DFT results

HSE06 gives Hg3SeTe2 (Cc) a computed VBM–CBM gap of 0.00 eV.
r2SCAN+rVV10 predicts that hydrogen chloride (Fm-3m) (external pressure of 1.5 GPa) has a density of states N(E) averaged over approximately E_F ± 0.2 eV of 0.285 states/eV per atom, an average v_F of 3.053 10⁵ m/s and a ΔH relative to Pnma of 1220 meV per atom.
rev-vdW-DF2 predicts that Sn5Te6 (R-3m) has a volume of 32.2 Å3/atom.
HSE06 gives Sr2Au3Ag4 (Fmmm) (+1.5% uniaxial strain along [001]) a density of states N(E) averaged over approximately E_F ± 0.2 eV of 0.301 states/eV per atom, a strain energy of 1.181 meV per atom and a σ (uniaxial, tension positive) of 1.045 GPa.
r2SCAN predicts that Ti2Zr2O (P4/mmm) (under biaxial strain of +1.6% in the (110) plane, other dimensions fixed) has a R(589 nm) of 59.14 %, a refractive index n (λ = 589 nm) of 3.138, an Im(ñ) at 589 nm of 3.687, a refractive index n (λ = 193 nm) of 1.043 and an Im(ñ) at 193 nm of 1.804.
PBEsol gives TiMnS8 (P422) a volume of 16.5 Å3/atom.
r2SCAN gives tetragonal SZO (I4/mcm) (external pressure of 12 GPa) an effective mass of electrons of 0.70 m_0.
HSE06 gives LaSc2O4 (Cmcm) a density of states N(E) averaged over approximately E_F ± 0.4 eV of 0.136 states/eV per atom.
PBEsol predicts that K5CuP2 (R-3m) has a Hill-averaged shear modulus G_H of 8.58 GPa, an isotropic Young's modulus in the Voigt–Reuss–Hill (VRH) scheme of 22.69 GPa, an elastic stiffness constant C11 of 39.35 GPa, an elastic stiffness constant C12 of 17.70 GPa and an elastic stiffness constant C13 of 5.51 GPa.
HSE06 gives K2Cd2STeSe (Cm) a volume of 32.2 Å3/atom.
MACE-MPA-0 (machine-learned potential) predicts that NdBiO2Te (P21/m) has a Hill-averaged shear modulus G_H of 17.56 GPa, an isotropic Young's modulus in the Voigt–Reuss–Hill (VRH) scheme of 48.32 GPa, a Hill-averaged Poisson ratio of 0.376, a polycrystalline longitudinal elastic wave velocity v_l of 3.426 km/s, a polycrystalline transverse sound velocity of 1.530 km/s and a Θ_D (elastic) of 181.5 K.
HSE06+D3(BJ) gives C2H6Cl5TaTe (Cmc21) a computed VBM–CBM gap of 2.73 eV.
rev-vdW-DF2 gives B2S2O9 (C2) (external pressure of 1.5 GPa) (remark: doubtful) a directionally averaged hole effective mass (harmonic mean) of 2.536 m_0.
r2SCAN predicts that B20 MnSi (P213) (at 15 GPa) has a net magnetization of 0.50 μB/atom. As measured, MnSi (P213) at ambient pressure has a saturation moment per atom of 0.2 μB (magnetization measurement).
N12 predicts that TlCu3Se2 (C2/m) (remark: doubtful: it includes the strain energy of another functional's geometry) has a ΔE_f of -0.20 eV atom⁻¹.
PET-MAD-S 1.6 (machine-learned potential) predicts that Cs2AgAuTe2 (P-6m2) (remark: without LO-TO splitting) has a maximum zone-center phonon frequency (no LO-TO splitting) of 136 cm^-1.